{"compound": "Ta5Pd", "space_group": "P4/mmm", "system": "(110) surface, 4.6 Å film", "method": "r2SCAN+SOC", "electron work function [eV]": 4.63}
{"compound": "Sc2ZrN3", "system": "(001) film, about 10 Å thick ({110} on the underlying cubic axes)", "method": "HSE06", "electron work function [eV]": 2.11}